Computed values

formula; space group; functional; mass density [g/cc]; energy relative to the most stable decomposition products [meV per atom]; E_coh [eV atom⁻¹]; D(EF) [per eV per atom]
AgLaSb2O5; P2_1, no. 4; r2SCAN+rVV10; 6.59; 81; 4.99; 0.03
Au2Pd2Co; I4/mmm, no. 139; r2SCAN; 14.41; 59; 3.98; 0.66